TlNbOBr4 [C2] by r2SCAN+rVV10 => mass density 5.55 g/cm^3, energy relative to competing phases -24 meV atom⁻¹, E_coh per atom 3.97 eV/atom
PbZrO3 [R3c] by r2SCAN+rVV10 => mass density 8.04 g/cm^3, energy relative to competing phases 27 meV atom⁻¹, E_coh per atom 6.29 eV/atom; vs expt.: PbZrO3 (Pbam): density 8.3 g/cm³